Calculated properties

DFT-r2SCAN gives Cu2SeF (C2/m, No. 12) an imaginary part of the interband dielectric function at 3 eV of 1.7 and an imaginary part of the interband dielectric function at 5 eV of 4.4. DFT-r2SCAN predicts that the Ta-Ga compound Ta2Ga5 (P4/mbm, No. 127) has an imaginary part of the interband dielectric function at 3 eV of 19 and an imaginary part of the interband dielectric function at 5 eV of 13. DFT-r2SCAN gives Ca2MgRh4Sb3 (P-4m2) an imaginary part of the interband dielectric function at 0.5 eV of 61, an imaginary part of the interband dielectric function at 0.75 eV of 38, an imaginary part of the interband dielectric function at 1 eV of 34, an imaginary part of the interband dielectric function at 1.25 eV of 24, an imaginary part of the interband dielectric function at 1.5 eV of 19 and an imaginary part of the interband dielectric function at 2 eV of 16. DFT-r2SCAN predicts that the La-Mg-Cu-In compound LaMgCuIn (F-43m, No. 216) has an imaginary part of the interband dielectric function at 3 eV of 14 and an imaginary part of the interband dielectric function at 5 eV of 7.3. DFT-r2SCAN gives the vanadium molybdenum boride VMoB2 (Pmc2_1, No. 26) an imaginary part of the interband dielectric function at 0.5 eV of 89, an imaginary part of the interband dielectric function at 0.75 eV of 46, an imaginary part of the interband dielectric function at 1 eV of 32, an imaginary part of the interband dielectric function at 1.25 eV of 26, an imaginary part of the interband dielectric function at 1.5 eV of 23 and an imaginary part of the interband dielectric function at 2 eV of 19. DFT-r2SCAN predicts that Mg2AgAu4In (R-3m) has an imaginary part of the interband dielectric function at 0.5 eV of 91, an imaginary part of the interband dielectric function at 0.75 eV of 50, an imaginary part of the interband dielectric function at 1 eV of 32, an imaginary part of the interband dielectric function at 1.25 eV of 20, an imaginary part of the interband dielectric function at 1.5 eV of 22 and an imaginary part of the interband dielectric function at 2 eV of 20. DFT-r2SCAN gives the hafnium indium carbide Hf3InC (Cmcm, No. 63) an imaginary part of the interband dielectric function at 0.5 eV of 31, an imaginary part of the interband dielectric function at 0.75 eV of 18, an imaginary part of the interband dielectric function at 1 eV of 12, an imaginary part of the interband dielectric function at 1.25 eV of 10, an imaginary part of the interband dielectric function at 1.5 eV of 13 and an imaginary part of the interband dielectric function at 2 eV of 17. DFT-r2SCAN predicts that the calcium gold scandium selenide CaAuScSe3 (P2_1/m, No. 11) has an imaginary part of the interband dielectric function at 3 eV of 8.9 and an imaginary part of the interband dielectric function at 5 eV of 7.9.